Calculated properties

[RPBE ΔSCF on r2SCAN+rVV10 geometries] distorted form of the adsorbate-free c-TaN(100) surface, surface Ta atom (bonded to 5 N, and to Si of the adsorbate; 0.6 Å below the adsorbate-free surface's top heavy atom) beside reacted SiH2I2 (split into H2ISi (on Ta) and I (on Ta)), coverage 0.65 per nm² (remark: its lab check passed, but had no case like this; the thin slab distorts; the surface is metastable, as it has a lower form; the slab is probably too thin, so it may be 0.4 eV off; other products may be lower): core-level Ta 4f7/2 binding-energy shift (relative to the substrate's own line) = -0.31 eV